Calculated properties

Compound & Symmetry & Case & Method & Remark & A$_{iso}$(¹¹⁵In) [MHz] & Axial hyperfine parameter b for indium-115 (with A∥ = a + 2b) [MHz] \\
\hline
bixbyite In$_2$O$_3$ & - & nitrogen–titanium defect pair (N$_{\mathrm{O}}$–Ti$_{\mathrm{In}}$), charge +1, spin 1/2, on the In site with 6 O at a mean 2.19 Å, about C1 symmetry, nucleus: In with 6 O at 2.11 to 2.27 Å, 4.18 Å from the atom with the most spin & PBEsol on HSE06 geometries & this charge is never the stable one; the isotropic part lacks core polarization & -14.2 & 1.30 \\
monoclinic HfO$_2$ & - & indium–zirconium defect pair (In$_{\mathrm{Hf}}$–Zr$_{\mathrm{Hf}}$), charge 0, spin 1/2, about C1 symmetry, nucleus: In with 7 O at 2.09 to 2.49 Å, part of the defect, 2.49 Å from the atom with the most spin & DD-PBE0 on HSE06 geometries & the isotropic part lacks core polarization & -124 & 2.75 \\
InP & - & gallium substitutional on phosphorus, charge +3, spin 1/2, about Cs symmetry, nucleus: In with 4 P at 2.54 to 2.58 Å, 6.51 Å from the atom with the most spin, mean of 2 alike & PBEsol on HSE06 geometries & this charge is never the stable one; the isotropic part lacks core polarization & 19.6 & 4.43 \\
ZnGaInO$_4$ & No. 10 & technetium substitutional on gallium, Ga and Zn ordered in rows, charge 0, spin 2, about Cs symmetry, nucleus: In with 6 O at 2.15 to 2.29 Å, 3.77 Å from the atom with the most spin & PBEsol on HSE06 geometries & the isotropic part lacks core polarization & 21.8 & 0.92 \\